DFT results

According to PET-OMAD-S (machine-learned potential), triclinic ordered LaSe0.75S1.25 (P1) has a formation energy of -1.64 eV per atom.
At the PET-OMat-S (machine-learned potential) level, Cd3Zn2S3Te2 (Cm) shows a formation energy of -0.58 eV per atom.
According to MACE-MPA-0 (machine-learned potential), hexagonal ordered Ta0.5Nb0.5N (P-6m2) has a formation energy of -1.09 eV per atom.
According to r²SCAN+D3(BJ), a two-dimensional structure of monoclinic SnPt3S8 (P2/m) (1 layer thick) has a formation energy of -0.47 eV per atom.